Computed values

polar o-ZrO2 with 6.25% of the cations replaced by Sr and 3.12% of the O sites left vacant as compensation, fully relaxed, one Zr30Sr2O62 special quasirandom structure (SQS), single-domain, x_1 along the long axis and x_3 along P, with P referenced to fluorite
functional: DFT (r2SCAN)
remark: not checked against measurements
piezoelectric constant e33: -1.37 C/m²
piezoelectric constant e31: -1.45 C/m²
piezoelectric constant e32: -2.10 C/m²
piezoelectric constant e15: -0.41 C/m²
piezoelectric constant e24: 0.56 C/m²

polar o-ZrO2 with 6.25% of the cations replaced by Cr and 1.56% of the O sites left vacant as compensation, fully relaxed, one Zr30Cr2O63 special quasirandom structure (SQS), single-domain, x_1 along the long axis and x_3 along P, with P referenced to fluorite
functional: DFT (r2SCAN)
remark: not checked against measurements
piezoelectric constant e33: -1.53 C/m²
piezoelectric constant e31: -1.52 C/m²
piezoelectric constant e32: -1.58 C/m²
piezoelectric constant e15: -0.23 C/m²
piezoelectric constant e24: 0.64 C/m²

wurtzite Ga0.75Sc0.25N with Lu on 4.17% of the cation sites, stress-free, one quasi-random Ga34Sc12Lu2N48 cell, single domain
functional: DFT-PBEsol
remark: not checked against measurements
piezoelectric constant e33: 1.63 C/m²
piezoelectric constant e31: -0.52 C/m²
piezoelectric constant e15: -0.27 C/m²
piezoelectric constant e31,f of a clamped film: -1.33 C/m²

wurtzite AlN with 25% Sc on the cation sublattice, (0001) growth plane, +2% biaxial strain, one quasi-random Al36Sc12N48 simulation cell, free of domain walls
functional: DFT (r2SCAN)
remark: not checked against measurements
piezoelectric constant e33: 2.79 C/m²
piezoelectric constant e31: -0.62 C/m²
piezoelectric constant e15: -0.12 C/m²
piezoelectric constant e31,f of a clamped film: -2.32 C/m²

polar o-Hf0.5Zr0.5O2 with 12.5% of the cations replaced by Gd and 3.12% of the O sites left vacant as compensation, fully relaxed, one Hf14Zr14Gd4O62 special quasirandom structure (SQS), single-domain, x_1 along the long axis and x_3 along P, with P referenced to fluorite
functional: r2SCAN+rVV10
remark: not checked against measurements
piezoelectric constant e33: -0.84 C/m²
piezoelectric constant e31: -0.12 C/m²
piezoelectric constant e32: -1.18 C/m²
piezoelectric constant e15: 0.22 C/m²
piezoelectric constant e24: 0.73 C/m²

polar o-ZrO2 with 6.25% of the cations replaced by Al and 1.56% of the O sites left vacant as compensation, one Zr30Al2O63 quasi-random supercell as a single-domain (111) film, equibiaxial strain of +2%, Voigt axes set with 1 on the long axis and 3 on the polarization vector counted from the fluorite structure
functional: DFT (r2SCAN)
remark: not checked against measurements; functionals disagree widely
piezoelectric constant e33: -1.18 C/m²

wurtzite ZnO with S on 2.08% of the anion sites, stress-free, Zn48O47S cell, single domain
functional: DFT (r2SCAN)
remark: not checked against measurements
piezoelectric constant e33: 1.24 C/m²
piezoelectric constant e31: -0.62 C/m²
piezoelectric constant e15: -0.49 C/m²
piezoelectric constant e31,f of a clamped film: -1.25 C/m²

Al–Ga co-doped polar o-phase Hf0.5Zr0.5O2 (Pca2_1) with Al on 6.25% and Ga on 6.25% of cation sites, compensated by vacancies on 3.12% of O sites, fully relaxed, one Hf14Zr14Al2Ga2O62 special quasirandom structure (SQS), single-domain, x_1 along the long axis and x_3 along P, with P referenced to fluorite
functional: r2SCAN+rVV10
remark: not checked against measurements; the polar phase is strongly distorted
piezoelectric constant e33: -1.39 C/m²
piezoelectric constant e31: -1.37 C/m²
piezoelectric constant e32: -1.43 C/m²
piezoelectric constant e15: -0.17 C/m²
piezoelectric constant e24: 0.71 C/m²